Calculated properties

## rutile SnO2 (P42/mnm), +3% shear strain between [100] and [001]
rigid-ion Morse (force field) results
total energy per atom referenced to zero strain: 4.214 meV atom⁻¹
shear stress τ: 3.758 GPa

## Fe4HfSi3 (P4/mmm), -1% biaxial strain in the (001) plane
r²SCAN results
total energy per atom referenced to zero strain: 3.505 meV atom⁻¹
average in-plane stress (tensile positive): -4.972 GPa